| Crystal | Symmetry | Case | Method | Result |
|---|---|---|---|---|
| orthorhombic tantalum iridium silicide TaIrSi | Pnma, No. 62 | Zr incorporated on the Ta sublattice, 1 out of 8 | r²SCAN | a 6.417 Å; b-axis length 3.802 Å; c-axis lattice parameter 7.290 Å; average nearest-neighbor distance at the 15-coordinate dopant site 2.977 Å; lattice volume change on a per-atom basis 1.033 % |
| orthorhombic Mn-Fe compound Mn$_{3}$Fe$_{4}$ | Fmm2, No. 42 | - | GGA-PBEsol | a 2.760 Å; b-axis length 3.915 Å; c-axis lattice parameter 27.73 Å |